| compound | space group | case | functional | remark | result |
|---|---|---|---|---|---|
| HfTi7Zn4N4 | C2/m | close pair | r²SCAN+SOC | doubtful: it includes the strain energy of another functional's geometry | interaction energy of the pair (negative for attraction) -0.043 eV |
| orthorhombic BaO3 | Aea2 | (010) facet, 14.3 Å film | DFT-PBEsol | - | ionization energy 4.48 eV |
| tetragonal double perovskite strontium zinc tungstate | - | (100) facet, 5.5 Å film | DFT-HSE06 | - | electron affinity 1.36 eV |
| monoclinic CdIn4Sb4Se | Cm | neutral Ar in an interstitial position (Ar_{i}), 30-atom cell, from the pure elements | DFT-HSE06 | doubtful: it includes the strain energy of another functional's geometry | formation energy 1.91 eV |
| tetragonal BrCs2F2I3 | I4mm | - | DFT-HSE06 | - | computed band gap 2.63 eV |
| rhombohedral N2YZr | R-3m | Nb dopant on a Zr site (NbZr), 1 in 7 | WC | - | density of states within about 0.4 eV of the Fermi level 0.238 states/eV per atom |
| MgSc2Ni | P4/mmm | (110) surface, 4.5 Å film | DFT-HSE06 | - | work function 3.38 eV |
| hexagonal CuSiY | P6_3/mmc | Ge dopant on a Si site (GeSi), 1 in 8 | optPBE-vdW | doubtful: it includes the strain energy of another functional's geometry | substitution energy -0.09 eV |
| RuPt6Pd | P4/mmm | neutral Pd vacancy, 32-atom cell, from the pure elements | r²SCAN+SOC | doubtful: it includes the strain energy of another functional's geometry | formation energy 0.97 eV |
| monoclinic Au6La5Sr | C2/m | - | DFT-PBEsol | - | density of states within about 0.4 eV of the Fermi level 0.837 states/eV per atom |
| monoclinic Cu2HgSeSiTe3 | Cm | - | r²SCAN+SOC | doubtful: it includes the strain energy of another functional's geometry | formation energy -0.19 eV/atom |
| Nb3Ru | Cmcm | (001) surface, 9.0 Å film | MS-B86bl | - | work function 4.24 eV |